Computed values

We ran r2SCAN on substitutional lead on the iridium site (PbIr) in IrO6Sr4 (R-3c, no. 167) (1 in every 4 substituted) and found that its net spin moment of the cell is 3 μB and its largest spin moment on one atom is 0.645 μB. When Pb substituting for Mo in MoNi7 (Fm-3m) (1 in 4) is calculated with r2SCAN (remark: doubtful: two programs disagree under PBEsol), the net spin moment of the cell is 9.448 μB. When substitutional tungsten on the hafnium site (WHf) in HfO2 (P42/nmc, no. 137) (doped with 6.25% tungsten) is calculated with r²SCAN+rVV10, the net spin moment of the cell is 2 μB and the largest spin moment on one atom is 1.117 μB. We ran optB86b-vdW on substitutional bismuth on the magnesium site (BiMg) in geikielite (MgO3Ti) (1 in every 8 substituted) and found that its net spin moment of the cell is 0.998 μB and its largest spin moment on one atom is 0.402 μB. When a neutral phosphorus vacancy defect (VP) (site 4 of 6) in AlGa2P3 (Cm, no. 8) (supercell of 36 atoms) is calculated with r2SCAN, the net spin moment of the cell is 1 μB and the largest spin moment on one atom is 0.149 μB. We ran PBEsol on Hg substituting for Ga (site 1 of 2) in In3Ga2Al3P8 (Cm) (1 in 4) (remark: doubtful) and found that its net spin moment of the cell is 0.330 μB and its largest spin moment on one atom is 0.084 μB. When neutral interstitial hydrogen (H_i) in BrO4Rb (Pnma, no. 62) (supercell of 48 atoms) is calculated with vdW-DF-C09, the net spin moment of the cell is 1 μB and the largest spin moment on one atom is 0.540 μB. When a neutral aluminum-on-phosphorus antisite defect (AlP) in Al4As3P (Pm, no. 6) (supercell of 32 atoms) is calculated with PBEsol, the net spin moment of the cell is 1.995 μB and the largest spin moment on one atom is 0.152 μB.